Calculated properties

Hf$_{3}$Ni$_{2}$Si$_{4}$ (hafnium nickel silicide) [C2/m, #12], (110) facet, 10.7 Å thick by HSE06 → E$_{vac}$ − E$_{F}$ 3.72 eV